DFT results

We ran DFT (PBEsol) on PdNiCuAl in I-4m2 and found that its elastic Debye temperature is 410.8 K.